Na2MgGeO4 [Pc]
functional: r²SCAN
distance to the next valence band: 0.00 eV

Gd2S3-type Y2O3 [Pnma]
functional: r²SCAN
distance to the next valence band: 0.00 eV

InCsS2 [C2/c]
functional: r²SCAN+rVV10
distance to the next valence band: 0.00 eV

Na3Tm2ScSe6 [C2/m]
functional: r²SCAN
distance to the next valence band: 0.00 eV

RhNa2KF6 [P2_1/c]
functional: r²SCAN
distance to the next valence band: 0.00 eV

K2LiS3C3N3 [Pna2_1]
functional: r²SCAN
distance to the next valence band: 0.00 eV

Cs2Se3 [Cmc2_1]
functional: r²SCAN+rVV10
distance to the next valence band: 0.03 eV

TiAcRbS4 [P2_1/m]
functional: r²SCAN+rVV10
distance to the next valence band: 0.00 eV

BeCs2H4 [Pnma]
functional: r²SCAN
distance to the next valence band: 0.00 eV

Ag2LiRbTe2 [C2/m]
functional: r²SCAN+rVV10
distance to the next valence band: 0.04 eV

Sn2MgK2S6 [C2/m]
functional: r²SCAN+rVV10
distance to the next valence band: 0.04 eV

CdMgBaF6 [Imma]
functional: r²SCAN
distance to the next valence band: 0.00 eV

AuK3Ge4 [Pmmn]
functional: r²SCAN
distance to the next valence band: 0.00 eV

monoclinic double perovskite TaLuSr2O6
functional: r²SCAN
distance to the next valence band: 0.00 eV

Zn3GeTe2F6 [C2]
functional: r²SCAN
distance to the next valence band: 0.14 eV

VLi4O4F [Cc]
functional: r²SCAN
distance to the next valence band: 0.00 eV